Simulation summary

compound, space group, case, method, lattice parameter along the a axis [Å], lattice parameter b [Å], c [Å], mean distance between the dopant and its 4 nearest neighbours [Å], atomic volume change ΔΩ/Ω_0 [%]
monoclinic Ge3 Si9 Sn4, Pm, "substitutional In on the Sn site (In_Sn) (next to 2 Si and 2 Sn), 1 in 8", r2SCAN meta-GGA, 7.091, 4.040, 13.53, 2.628, -0.170